CdZnGe2As4 (I-4); r2SCANh; atomic volume: 23.7 Å^3/atom
Zr2InC MAX phase (P63/mmc); optB86b-vdW; atomic volume: 18.2 Å^3/atom